Simulation summary

compound; symmetry; case; theory; remark; result
reaction Ni(Me-amd)2* → Ni(CH3NC(CH3)NCH2)(Me-amd)* + H* on Ni(111); -; Me-amd: N,N'-dimethylacetamidinate; harmonic transition-state theory on rev-vdW-DF2; this method missed its lab check on barriers; "base-10 logarithm of the forward reaction rate constant in s⁻¹ at 200 °C 8.1; base-10 logarithm of the forward reaction rate constant in s⁻¹ at 300 °C 9.0; base-10 logarithm of the forward reaction rate constant in s⁻¹ at 400 °C 9.6; 300 °C reverse rate constant per site at unit coverages, log10(k/s⁻¹) 6.1; log10 of the reaction probability per incident gas molecule at 300 °C 0.0"
the transition state of the gas-phase protolysis Ti(CH3O)3Cl + CH3OH → Ti(CH3O)4 + HCl; -; singlet path; ωB97X-D3(BJ); -; "absolute frequency of the imaginary mode 385 cm^-1; net Hirshfeld charge on the first reactant moiety -0.07 e"
OH-terminated α-cristobalite SiO2(101) with 4.9 single Si-OH groups per nm²; -; "band of the bend of OH bonded to Si (mixed with the Si-O stretch of OH bonded to Si; the higher in wavenumber of 2 such; 2 modes per cell) at the reacting site after the step Hf-O-H* + HfCl4 → Hf-O-HfCl3* + HCl (earlier: HfCl4 binds at O-H and loses Cl as HCl, then H2O replaces the grafted group's Cl with OH, releasing HCl (three times)), 1.6 nm² cell"; rev-vdW-DF2; "such values missed their lab check in r2SCAN+rVV10; the product may have lower forms"; mean harmonic wavenumber weighted by IR intensity 910 cm^-1
ZnInGaO4; R3m; Ir_Zn, ordered model, charge +3; HSE06 (partly with r2SCAN force constants) + T-matrix; "not checked against measurements; the defect's scattering is probably a little low; a charged defect's resonance can depend on the cell's size; the real, disordered material conducts heat much less well"; lowest phonon scattering resonance frequency (sharp or broad) from phase-shift analysis 2.4 THz
hydroxylated (010) surface of β-Ga2O3 with terminal and bridging OH densities of 5.8 and 5.8 nm⁻², respectively; -; "reaction O-GaEt2* + O3 → O-GaEt(CH2CH2-OOOH)* (oxidant's insertion; following O-H* + GaEt3 → O-GaEt2* + C2H6; the grafted Ga is bonded to one O and one OH of the surface), 1.37 nm² cell"; transition-state theory on HSE06-D3(BJ)//r2SCAN+rVV10; "not checked against measurements; a higher saddle may lie on the way; a lower path may exist; an electron probably moves on adsorption; one determinant describes ozone poorly; the surface has already gained unpaired spins"; "log₁₀ of the first-order rate constant for reaction from the adsorbed state, in s⁻¹, at 100 °C -5.0; log₁₀ of the first-order rate constant for reaction from the adsorbed state, in s⁻¹, at 200 °C -1.3; log₁₀ of the first-order rate constant for reaction from the adsorbed state, in s⁻¹, at 300 °C 1.2; log₁₀ of the first-order rate constant for reaction from the adsorbed state, in s⁻¹, at 400 °C 2.9"
non-crystalline In-Zn oxide of metal composition In:Zn = 1:1; -; O atom (neighbours Zn at 1.98 Å (which has 4 O), Zn at 1.99 Å (4 O), Zn at 2.04 Å (4 O), In at 2.24 Å (5 O)), defect-free, quenched sample 7, 1 eV broadening, energy scale calibrated to ZnO's measured peak; r2SCAN with half a core hole; "such values missed their lab check; a learned potential made the glass"; "rising-edge energy at 0.25 Mb in the O K-edge absorption spectrum 531.77 eV; center of gravity of the O K-edge absorption from 528 to 548 eV 538.66 eV; position of the 1st of 3 absorption peaks at the O K edge 533.9 eV; photon energy of O K-edge absorption peak 2 of 3 537.1 eV; O K-edge absorption peak energy (3rd of 3 peaks) 544.4 eV"
lone Si ad-atom on Rh(100); -; -; RPBE; the same calculation in r2SCAN+rVV10 missed its lab check on barriers; "surface migration energy by the hopping mechanism, easiest direction 1.237 eV; adatom–surface atom exchange barrier, E_ex 0.822 eV"
Hf; P63/mmc; Cd on Hf's site; RPBE on r2SCAN geometries; not checked against measurements; solution energy of Cd relative to bulk Cd 0.18 eV